Computed values

r²SCAN+rVV10 predicts that the clean (110) surface of rutile-phase SnO2 following HBr adsorption to a coverage of 1.6 molecules/nm² (1.29 nm² surface cell) (remark: sensitive to the slab's thickness) has an E_v of the slab's upper half relative to E_vac of -7.86 eV and a conduction band edge of the slab's upper half on the absolute (vacuum) scale of -5.72 eV.

r²SCAN-D4/SMD//B3LYP-D4 predicts that the aqueous cleavage of the B-N bond of B(NH2)2-NHB(NH2)2 (a cluster model of boron nitride) by acid hydrolysis with H3O⁺ (3 further explicit waters, etchant at 1 mol/L, associative path) (remark: this method missed its lab check) has a ΔG of the reactant complex vs. separated reactants (25 °C) of -12.8 kJ mol⁻¹, a free energy of the B–O bond-forming transition state TS1 relative to the isolated reactants at 25 °C of 18.1 kJ mol⁻¹, a ΔG for forming the first intermediate, an adduct, from the separate reactants at 25 °C of 3.6 kJ mol⁻¹, a ΔG of TS2 vs. separated reactants (H transfer, 25 °C) of 0.1 kJ mol⁻¹, a Gibbs free energy of the second intermediate (adduct) relative to the separated reactants at 25 °C of -32.4 kJ mol⁻¹ and a free energy of the H-transfer transition state TS3 relative to the isolated reactants at 25 °C of -35.8 kJ mol⁻¹.

r²SCAN predicts that a Ga atom (bonded to 4 O at 1.83 to 1.88 Å) in amorphous ternary oxide containing gallium and zinc in a mole ratio of 5 to 1 (quenched structure 3, no defects) (remark: such values missed their lab check; a learned potential made the glass) has a ⁷¹Ga quadrupolar coupling constant C_Q of 11.7 MHz and an electric-field-gradient (EFG) asymmetry η of 0.44.

PBEsol on r²SCAN geometries gives Be diffusion via vacancies in orthorhombic Ni2Si [Pnma, No. 62] (Ni sublattice, paired with V_Ni, lattice parameters b < a < c) (remark: not checked against measurements; activation energies built on it missed their lab check) an activation energy for migration in the [010] direction of 1.32 eV, an upper bound on the migration barrier within the (001) plane of 1.57 eV, an upper bound on the barrier to 3D long-range migration, E_m of 1.57 eV and a maximum saddle-point energy of the dopant-moving jumps, with the lowest dopant–vacancy pair as zero of 1.21 eV.